Computed values

Compound; Case; Theory; Remark; log10 of the site-normalized net reaction rate in s⁻¹ at 150 °C, with competing channels neglected; log10 of the site-normalized net reaction rate in s⁻¹ at 250 °C, with competing channels neglected; log10 of the site-normalized net reaction rate in s⁻¹ at 350 °C, with competing channels neglected
amorphous SiO2 with 4.1 OH per nm²; "reaction O-H* + Ru(acac)2(CO)2 → O-Ru(acac)(CO)2* + Hacac (Ru(acac)2(CO)2 = bis(acetylacetonato)dicarbonylruthenium) at a full inhibitor layer of acetic acid (bound by AcOH + OH* → C2H3O2* + H2O; 3.4 per nm²), less one molecule per cell,, 1.45 nm² cell, gas at 10 Pa"; transition-state theory on HSE06-D3(BJ)//r²SCAN+rVV10; "not checked against measurements; one patch of a glass that a learned potential made; the slab has a lower form; with estimated vibrations"; -7.6; -6.8; -6.3